Within AM05, PtNi₃Si₄ [Pm, #6] ((001) biaxial strain, ε∥ = +1.5%, ε⊥ = 0) is found to have a density of states within about 0.2 eV of the Fermi level of 0.281 states/eV per atom.
Ti₅Al₂C₃ MAX phase (under biaxial strain of -2% in the (0001) plane) was studied in DFT (LDA), where its density of states within about 0.2 eV of the Fermi level equals 0.355 states/eV per atom.
Within DFT (LDA), Li2CdPb [Fm-3m] is found to have a density of states within about 0.2 eV of the Fermi level of 0.328 states/eV per atom.
Within DFT (PBEsol), rock-salt ScBi [Fm3̄m, #225] (+0.5% uniaxial strain parallel to [111]) is found to have a density of states within about 0.2 eV of the Fermi level of 0.198 states/eV per atom, a mean Fermi velocity of 6.459 10⁵ m/s, an energy relative to the unstrained cell of 0.120 meV/atom and a uniaxial stress, positive in tension of 0.306 GPa.
Within vdW-DF-C09, Y₃Sc₃FeSb₂ [Amm2, #38] (-1% uniaxial strain parallel to [010]) is found to have a density of states within about 0.2 eV of the Fermi level of 0.987 states/eV per atom, an energy relative to the unstrained cell of 0.605 meV/atom and a uniaxial stress, positive in tension of -0.837 GPa.
SrZn₂Sb₂ [P3̄m1, #164] was studied in PBE+rVV10L, where its density of states within about 0.2 eV of the Fermi level equals 0.043 states/eV per atom.
Within vdW-DF-cx, Mo₆PtNi [P4/mmm, #123] (constrained to the Fe₆PtNi lattice) is found to have a density of states within about 0.2 eV of the Fermi level of 1.063 states/eV per atom.
Within DFT (PBE), HfSiC₂ [Pmm2, #25] is found to have a density of states within about 0.2 eV of the Fermi level of 0.368 states/eV per atom and a mean Fermi velocity of 5.937 10⁵ m/s.
NiPbC [F4̄3m, #216] was studied in BLYP, where its density of states within about 0.2 eV of the Fermi level equals 0.690 states/eV per atom and its mean Fermi velocity equals 5.016 10⁵ m/s.
Within DFT (PBEsol), PtPdSi₂ [Pmn2₁, #31] ((010) biaxial strain, ε∥ = +2%, ε⊥ = 0) is found to have a density of states within about 0.2 eV of the Fermi level of 0.273 states/eV per atom, an energy relative to the unstrained cell of 13.77 meV/atom and a mean in-plane stress, positive in tension of 7.518 GPa.
Within DFT (r2SCAN), TiWTaC₃ [P3m1, #156] (under biaxial strain of -0.5% in the (0001) plane) is found to have a density of states within about 0.2 eV of the Fermi level of 0.327 states/eV per atom.
Within DFT (PBEsol), SrPd₂As₂ [P4/nmm, #129] (remark: doubtful) is found to have a density of states within about 0.2 eV of the Fermi level of 0.499 states/eV per atom.